According to r2SCAN shifted to the HSE06 gap, ZnGa2GeN4 (space group I-42m, no. 121) has a refractive index at 589 nm (across c) of 2.32 and a refractive index at 589 nm (along c) of 2.33. At the r2SCAN+rVV10 shifted to the HSE06 gap level, C14S4F8 (space group P21/c) shows a refractive index at 589 nm (along b) of 1.71, a refractive index at 589 nm (at 11° from c) of 2.08 and a refractive index at 589 nm (at 20° from a) of 2.14. At the r2SCAN shifted to the HSE06 gap level, SrHfO3 (space group Imma) shows a refractive index at 589 nm (along a) of 1.98, a refractive index at 589 nm (along b) of 1.98 and a refractive index at 589 nm (along c) of 2.00. According to r2SCAN shifted to the HSE06 gap, Sr2CuCrO3S (space group P4/nmm, no. 129) has a refractive index at 589 nm (across c) of 2.31 and a refractive index at 589 nm (along c) of 2.33. According to r2SCAN+rVV10 shifted to the HSE06 gap, Se (space group C2221, no. 20) has a refractive index at 589 nm (along a) of 3.55, a refractive index at 589 nm (along b) of 3.04 and a refractive index at 589 nm (along c) of 3.73. Experimentally, Se (trigonal, P3121) has a refractive index of 3.573 (single crystal, at 1150 nm, along c, 296 K). Experimentally, Se (trigonal, class 32, P3121) has a refractive index of 2.737 (single crystal, at 1150 nm, in the basal plane). At the r2SCAN+rVV10 shifted to the HSE06 gap level, AgRuF7 (space group P21/c, no. 14) shows a refractive index at 589 nm (at 42° from c) of 1.81, a refractive index at 589 nm (at 19° from a) of 2.24 and a refractive index at 589 nm (along b) of 2.56. At the r2SCAN+rVV10 shifted to the HSE06 gap level, At2Br (space group C2, no. 5) shows a refractive index at 589 nm (at 3° from a) of 2.57, a refractive index at 589 nm (along b) of 4.31 and a refractive index at 589 nm (nearly perpendicular to the ab plane) of 6.29. According to r2SCAN+rVV10 shifted to the HSE06 gap, Na2SrPuSe4 (space group P2/m, no. 10) has a refractive index at 589 nm (at 17° from c) of 2.19, a refractive index at 589 nm (at 37° from a) of 2.46 and a refractive index at 589 nm (along b) of 2.50. According to r2SCAN+rVV10 shifted to the HSE06 gap, KCaNdCl6 (space group P-31c, no. 163) has a refractive index at 589 nm (across c) of 1.68 and a refractive index at 589 nm (along c) of 1.65. At the r2SCAN+U shifted to the HSE06 gap level, AcFePuO6 (space group P312) shows a refractive index at 589 nm (across c) of 2.31 and a refractive index at 589 nm (along c) of 2.07. At the r2SCAN+U shifted to the HSE06 gap level, K3FeAs2O6 (space group P-3m1, no. 164) shows a refractive index at 589 nm (across c) of 2.12 and a refractive index at 589 nm (along c) of 1.96. According to r2SCAN+U shifted to the HSE06 gap, Ca2CrO4 (space group Pna21, no. 33) has a refractive index at 589 nm (along a) of 1.99, a refractive index at 589 nm (along b) of 1.99 and a refractive index at 589 nm (along c) of 2.01. According to r2SCAN shifted to the HSE06 gap, Li7TaO6 (space group R3, no. 146) has a refractive index at 589 nm (across c) of 1.81 and a refractive index at 589 nm (along c) of 1.84. At the r2SCAN+rVV10 shifted to the HSE06 gap level, Cs3SrGe2Cl9 (space group P-3m1, no. 164) shows a refractive index at 589 nm (across c) of 2.01 and a refractive index at 589 nm (along c) of 1.99. According to r2SCAN+U shifted to the HSE06 gap, Ca3Mn(SO4)2(OH)6·3H2O (space group P63/mmc, no. 194) has a refractive index at 589 nm (across c) of 1.66 and a refractive index at 589 nm (along c) of 1.69. In the lab, Ca3Mn(SO4)2(OH)6(H2O)3 (despujolsite, P-62c) shows a refractive index of 1.656 (single crystal, at 589 nm, in the basal plane) and a refractive index of 1.682 (single crystal, at 589 nm, along c). At the r2SCAN shifted to the HSE06 gap level, AcAg(SeO3)2 (space group R-3, no. 148) shows a refractive index at 589 nm (across c) of 1.95 and a refractive index at 589 nm (along c) of 1.81.